First-principles data

compound  theory  remark  calculated Tauc gap [eV]  refractive index at 633 nm
amorphous (ZrO₂)₀.₇₆(Ta₂O₅)₀.₁₇(HfO₂)₀.₀₇  r2SCAN with HSE06's shift  a learned potential made the glass  4.841  2.177
amorphous Si65Ge26P9 oxide  r2SCAN with HSE06's shift  a learned potential made the glass  6.085  1.502